{"formula": "cubic ZrZn", "sg": "Pm-3m", "case": "(100)-oriented surface", "xc": "r2SCAN", "surface energy per unit area [J m⁻²]": 1.99}
{"formula": "Mg3NiO4", "sg": "Pm-3m", "xc": "G0W0 from HSE06", "minimum spin-conserving direct band gap (HSE06+G0W0) [eV]": 6.30, "splitting between majority- and minority-spin conduction band edges in HSE06-based G0W0 [eV]": 0.00, "G₀W₀(HSE06) fundamental gap [eV]": 6.26, "splitting between majority- and minority-spin valence band edges in HSE06-based G0W0 [eV]": 0.00}